chain-C6 adsorbed on Al/Ni-terminated NiAl(110), chain-C6: a chain of bare carbon atoms / rev-vdW-DF2 / minimum adsorbate–surface C–Ni distance: 1.88 angstrom / minimum adsorbate–surface C–Al distance: 2.24 angstrom / maximum C-C bond length within the adsorbate: 1.32 angstrom
CH₃CC on the (111) surface of nickel / rev-vdW-DF2 / minimum adsorbate–surface C–Ni distance: 1.81 angstrom / maximum C-C bond length within the adsorbate: 1.50 angstrom / intra-adsorbate C–H bond length: 1.10 angstrom